Calculated properties

We ran r2SCAN+rVV10 on an unsupported 6-cation-layer (001) slab cleaved from ferroelectric o-Hf0.5Zr0.5O2 (Pca21) ([001] polar axis, alternating Hf/Zr cation planes, F⁻ adsorption on the positive face and F-for-O substitution on the negative face, 1 of each per 53 Å² (1×2) cell) (remark: not checked against measurements) and found that its cation layer 1–2 spacing change vs. bulk (layer 1 at the positive polar face) is -2.3 %, its cation layer 2–3 spacing change vs. bulk (layer 1 at the positive polar face) is 1.4 %, its cation layer 3–4 spacing change vs. bulk (layer 1 at the positive polar face) is 0.3 %, its cation layer 4–5 spacing change vs. bulk (layer 1 at the positive polar face) is 1.7 % and its cation layer 5–6 spacing change vs. bulk (layer 1 at the positive polar face) is 0.8 %.